Calculations on a top Co atom (originally bonded to 5 Cl) carrying 2 OCH3 (the surface has 2 Cl fewer) on CoCl2(10-14) (1.49 nm² cell) with r2SCAN+rVV10 yield a Co Bader charge of 1.27 e, a total Bader charge on the ligands of -1.22 e, an outward displacement Δz of the cobalt atom of -0.08 Å, a shortest Co-surface bond distance, d$_{min}$ of 2.35 Å and a number of remaining Co–surface bonds of 3.
With hybrid DFT (HSE06), we obtain for substitutional Co on the Mo site in freestanding 2H-MoSe$_2$ monolayer (remark: such sites, shapes and spins missed their lab check) a q$_{Bader}$(Co), charge state -2 of 0.82 e.